Computed values

Q: What does revTPSS give for As1 S1 Si1 (No. 2)?
A: The effective mass of electrons is 0.56 m_0.

Task: estimate the HSE06 hybrid DFT result for neutral V_La (next to 2 C, 1 N and 3 O) in C1 La6 N2 O3 (No. 12) (36-atom cell, from the pure elements) (remark: doubtful: it includes the strain energy of another functional's geometry).
Answer: ΔE_f 3.51 eV

Task: estimate the r²SCAN+rVV10 result for Cu_Ge in As2 Ge1 La4 (No. 122) (1 in 4).
Answer: electronic DOS in a window of about ±0.4 eV centered on the Fermi energy 0.802 states/eV per atom

Q: What does optB88-vdW give for Ge_Sb (next to 3 Ag) in Ag1 Au1 Ba2 Sb2 (No. 187) (1 in 8)?
A: The electronic DOS in a window of about ±0.4 eV centered on the Fermi energy is 0.264 states/eV per atom.

Q: What does MACE-MPA-0 (machine-learned potential) give for Fe1 Mn1 S3 (No. 11)?
A: The volume per atom is 15.6 Å^3/atom.

Task: estimate the r2SCAN meta-GGA result for Cd_Cu in Cu1 Na1 S3 Zr1 (No. 63) (1 in 6).
Answer: cell parameter a 3.711 angstrom, cell parameter along the b axis 13.07 angstrom, unit cell dimension c 9.899 angstrom, average bond length at the dopant site (4 nearest neighbors) 2.453 angstrom and atomic volume change ΔΩ/Ω_0 2.173 %

Q: What does HSE06 hybrid DFT give for neutral V_S (3-fold site) in Au1 S2 Sb1 (No. 2) (32-atom cell)?
A: The theoretical widest gap in the density of states around E_F is 1.362 eV and the theoretical occupied-unoccupied gap is 1.362 eV.

Q: What does r2SCAN meta-GGA give for Al1 N1 Nb1 Ti1 (No. 187)?
A: The electronic DOS in a window of about ±0.2 eV centered on the Fermi energy is 0.423 states/eV per atom.

Q: What does r2SCAN meta-GGA give for Bi_Ge (site 3 of 4) in Ge2 Se2 Sn1 Te1 (No. 156) (25% Bi)?
A: The cell parameter a is 4.065 angstrom, the unit cell dimension c is 22.93 angstrom, the average bond length at the dopant site (6 nearest neighbors) is 3.237 angstrom and the atomic volume change ΔΩ/Ω_0 is 2.715 %.

Task: estimate the PBEsol+D3 result for neutral Mg_Zn (next to 4 S) in Mg1 S2 Se2 Zn3 (No. 160) (32-atom cell).
Answer: theoretical widest gap in the density of states around E_F 1.487 eV and theoretical occupied-unoccupied gap 1.487 eV

Task: estimate the mBEEF result for neutral Sr_Pb in Cl2 O2 Pb2 Sr1 (No. 12) (28-atom cell).
Answer: theoretical widest gap in the density of states around E_F 2.930 eV and theoretical occupied-unoccupied gap 2.930 eV

Q: What does r2SCAN meta-GGA give for Ga1 In1 La1 Y1 (No. 99)?
A: The electronic DOS in a window of about ±0.2 eV centered on the Fermi energy is 0.562 states/eV per atom and the mean Fermi speed is 4.099 10⁵ m/s.

Q: What does PBEsol+DMFT give for Fe3 Ge2 Pb1 (No. 191)?
A: The largest lasting magnetic moment of any d shell in the paramagnetic regime is 1.015 μB, the maximum equal-time d-shell moment is 1.919 μB and the quasiparticle mass enhancement factor m*/m_b is 2.595.

Q: What does MACE-MPA-0 (machine-learned potential) give for neutral V_Au (8-fold site) in Au3 Ba1 Si1 (No. 12) (30-atom cell, from the pure elements)?
A: The ΔE_f is 0.69 eV.

Q: What does HSE06 hybrid DFT give for Li_Mg (site 1 of 3) in Ga3 Mg3 Zr2 (No. 47) (1 in 12)?
A: The substitutional energy is -0.04 eV.

Task: estimate the rMS-RPBEl result for La_Y in Ge1 Rh3 Y2 (No. 166) (1 in 8).
Answer: electronic DOS in a window of about ±0.4 eV centered on the Fermi energy 0.515 states/eV per atom

Q: What does r2SCAN meta-GGA give for Ba4 Bi5 Pb2 (No. 10)?
A: The bulk modulus is 32 GPa.

Q: What does HSE06 hybrid DFT give for NiZn13 (C2/m) (remark: doubtful: it includes the strain energy of another functional's geometry)?
A: The formation enthalpy is -0.06 eV/atom.

Task: estimate the r2SCAN meta-GGA result for C1 Mo1 N2 Nb2 (No. 156).
Answer: cell parameter a 2.941 angstrom and unit cell dimension c 8.594 angstrom

Task: estimate the DFT (PBEsol) result for Cu2 O4 Si1 Zn1 (No. 12).
Answer: volume per atom 10.3 Å^3/atom

Task: estimate the HSE06 hybrid DFT result for P substituting for Te in Zr6RuTe2 (P31m) (1 in 6).
Answer: electronic DOS in a window of about ±0.4 eV centered on the Fermi energy 0.528 states/eV per atom

Task: estimate the HSE12s result for the (110) facet of Au3 Y4 Zn1 (No. 123) (7.5 Å film) (remark: doubtful: it includes the strain energy of another functional's geometry).
Answer: γ_surf 1.10 J/m2

Q: What does N12-SX give for the (11-20) facet of Hg1 P1 Sb1 (No. 156) (9.6 Å film)?
A: The theoretical bandgap is 0.30 eV.

Task: estimate the DFT (PBEsol) result for the (001) facet of Al1 Cu2 (No. 141) (22.2 Å film).
Answer: work function 4.45 eV

Q: What does DFT (PBEsol) give for Sn_Bi in Bi2 Pd1 (No. 205) (1 in 16)?
A: The electronic DOS in a window of about ±0.4 eV centered on the Fermi energy is 0.487 states/eV per atom.

Task: estimate the r2SCAN meta-GGA result for neutral Al_V (site 1 of 2) in Al1 C2 Mg1 V4 (No. 187) (32-atom cell).
Answer: average outward displacement of the defect's nearest neighbors 0.042 angstrom and largest host-atom relaxation distance 0.047 angstrom

Task: estimate the DFT (PBEsol) result for C3 Ti2 W2 (No. 12).
Answer: Debye temperature from elastic wave velocities 595.8 K

Q: What does r²SCAN0 give for Te_Ca in pyrochlore calcium pyroniobate (1 in 8) (remark: doubtful)?
A: The theoretical widest gap in the density of states around E_F is 2.192 eV.
Experimentally, undoped Ca2Nb2O7 (phase not stated) has a band gap of 4.3 eV (powder).

Q: What does r2SCAN meta-GGA give for vanadium incorporated on the Mo sublattice in Mo1 Pt2 Si3 (No. 26) (1 in 4)?
A: The substitutional energy is 0.01 eV.

Q: What does EV93 give for W_V in FeVO4 (ferric vanadate) (No. 119) (1 in 4) (remark: doubtful)?
A: The M_tot per cell is 0.002 μB and the largest local magnetic moment (spin contribution) is 3.761 μB.

Q: What does DFT (PBEsol) give for Cd4 Hg1 Se5 Te1 Zn1 (No. 8)?
A: The formation energy referenced to the Cm phases of Cd4Zn2Se5Te and Cd4Hg2Se5Te is 4.640 meV/atom.

Q: What does r2SCAN meta-GGA give for the (100) facet of C1 Hf5 N4 (No. 12) (4.6 Å film) (remark: doubtful)?
A: The electronic DOS in a window of about ±0.2 eV centered on the Fermi energy is 0.401 states/eV per atom.